InTi2N MAX phase, point defect Na(In), 1/8 substitution; PET-OMat-S (machine-learned potential); substitutional energy: 1.57 eV
Ti5MgN6 (C2/m), point defect Zr(Ti) (site 3 of 3), 1/15 substitution; DFT (r2SCAN); substitutional energy: 0.49 eV
Ni2AlO4 (I41/amd), Si substituting for Al, 1 in 4; DFT (PBEsol); substitutional energy: -0.12 eV
VCo3 (Pm-3m), Ni substituting for Co, 1 in 24; DFT (PBEsol); substitutional energy: -0.01 eV
Bi4ZnMgCa2 (C2), point defect Au(Zn), 1/4 substitution; hybrid DFT (HSE06); substitutional energy: -0.38 eV
Nb3TiZr2N6 (P3m1), point defect C(N) (site 3 of 6), 1/24 substitution; DFT (r2SCAN); substitutional energy: 1.68 eV
Nb3S4 (P63/m), Co substituting for Nb, 1 in 12; MACE-MPA-0 (machine-learned potential); substitutional energy: 2.18 eV
In7As2Sb5 (P1), point defect S(As) (site 2 of 2), 1/4 substitution; DFT (r2SCAN) (remark: doubtful); substitutional energy: -0.07 eV
Ga5In3Sb8 (P3m1), point defect Pb(Ga) (site 1 of 5), 1/15 substitution; DFT (LDA) (remark: doubtful: it includes the strain energy of another functional's geometry); substitutional energy: 0.75 eV
Ta2O5 (Cmmm), point defect Sn(Ta), 1/8 substitution; PET-OMat-S (machine-learned potential); substitutional energy: 5.93 eV
CaScSn6 (P4/mmm), Nb substituting for Sc, 1 in 4; PET-OMAD-S (machine-learned potential); substitutional energy: 2.25 eV
Rh4Mo (C2/m), point defect W(Mo), 1/6 substitution; PET-OMat-S (machine-learned potential); substitutional energy: -0.04 eV